DFT results

At the DFT-PBEsol level, AsBNb2 (No. 194) shows a formation energy of -0.75 eV atom⁻¹.
According to DFT-r2SCAN, ordered Ta0.5Nb0.5N (No. 156) has a formation energy of -0.94 eV atom⁻¹.
According to DFT-r2SCAN, HfO6SnSr2 (No. 123) has a formation energy of -3.04 eV atom⁻¹.
At the DFT (LDA) level, ordered TaW0.25Mo0.75N2 (No. 12) (remark: doubtful: it includes the strain energy of another functional's geometry) shows a formation energy of -1.33 eV atom⁻¹.